First-principles data

Crystal, System, Method, Remark, Result
a free-standing (010) film of 6 cation layers cut from polar orthorhombic (Pca21) HfO2, "polar axis c, with 3 H2O taken up on each face per 26 Å² cell", r2SCAN+rVV10, not checked against measurements; some molecules are loosely bound and turn easily; sensitive to the arrangement of H, average bond length d_avg of O coordinated to 4 metal atoms at the surface with higher E_vac 2.16 Å; ⟨q_Bader⟩ of O bound to 4 cations at the higher-E_vac surface -1.33 e; average bond length of 1-fold cation-coordinated OH at the termination with the higher vacuum level 2.02 Å; avg. Bader charge of 1-fold cation-coordinated OH on the slab face with higher E_vac -0.66 e; mean bond distance of OH bridging 2 cations on the side with the higher vacuum level 2.14 Å; mean q_Bader of OH bound to 2 cations (face with higher E_vac) -0.68 e
vacuum-separated Hf0.5Zr0.5O2 (-111) slab containing 5 cation layers and constructed from the monoclinic structure (space group P21/c), "alternating Hf and Zr planes, 1 NH3 adsorbed per 44 Å² cell on each surface", r2SCAN+rVV10, not checked against measurements, avg. bond length of surface O (CN = 4) 2.19 Å; ⟨q_Bader⟩ of surface O_4c -1.36 e
a free-standing (111) film of 5 cation layers cut from polar orthorhombic (Pca21) ZrO2, "polar axis c, with 1 × (Cl⁻ added on the positive face and H⁺ added on the negative face) per 46 Å² cell", r2SCAN+rVV10, not checked against measurements, ⟨d_M–O⟩ for μ_4-O at the positive polar surface 2.19 Å; average q_Bader of O bound to 4 cations (P+ face) -1.35 e
free-standing (11-20)-cut membrane of corundum-structured Al2O3 (R-3c) comprising 6 cationic layers, "O exchanged for NH on both surfaces at 2 per 36 Å² each, indexed to lattice parameters 4.8, 4.8 and 13.0 Å", r2SCAN+rVV10, not checked against measurements, avg. bond length of surface O (CN = 4) 1.95 Å; ⟨q_Bader⟩ of surface O_4c -1.69 e